First-principles data

Compound & Space group & System & Functional & Remark & N(E) within ~0.4 eV of E$_F$ [states/eV per atom] \\
\hline
intermetallic AgCu$_2$Zn$_3$ & #123 & neutral Ag-on-Zn antisite (14-fold site), simulation box of 24 atoms & r2SCAN meta-GGA & doubtful & 0.235 \\